{"compound": "bare W(110)", "system": "reaction [C4H9S]* + Mo(PhEt)2 → [C4H9S]Mo(PhEt)* + PhEt (Mo(PhEt)2 = bis(ethylbenzene)molybdenum) at a full inhibitor layer of butanethiol (bound by BuSH → C4H9S* + ½ H2; 6.1 per nm²), less one molecule per cell,, 1.48 nm² cell, gas at 10 Pa", "method": "transition-state theory on rev-vdW-DF2//r²SCAN+rVV10", "remark": "not checked against measurements; a structure isn't fully relaxed; from a constrained structure, not a true saddle; the final products' energy is unknown; the reference layer relaxed to a lower form; with estimated vibrations", "log10 of the net rate per site in s⁻¹ at 150 °C, ignoring competing reactions": -62.1, "log10 of the net rate per site in s⁻¹ at 250 °C, ignoring competing reactions": -50.8, "log10 of the net rate per site in s⁻¹ at 350 °C, ignoring competing reactions": -43.1}
{"compound": "Cu (111), bare", "system": "reaction HfCl4 → HfCl3* + Cl* at a full inhibitor layer of pinacolborane (bound by HBpin → BC6H12O2* + ½ H2; 2.7 per nm²), less one molecule per cell,, 1.48 nm² surface unit cell, gas-phase pressure of 10 Pa", "method": "transition-state theory on rev-vdW-DF2//r²SCAN+rVV10", "remark": "not checked against measurements; an unconfirmed saddle; the inhibitors move aside, over an unknown barrier; the product can fall back, so it assumes a further step that takes 1 s; with estimated vibrations", "log10 of the net rate per site in s⁻¹ at 150 °C, ignoring competing reactions": 3.2, "log10 of the net rate per site in s⁻¹ at 250 °C, ignoring competing reactions": 0.4, "log10 of the net rate per site in s⁻¹ at 350 °C, ignoring competing reactions": -1.6}